DFT results

Crystal, Symmetry, Method, Bulk modulus [GPa]
RhNiAl₂, Cm, MACE-MPA-0 (machine-learned potential), 162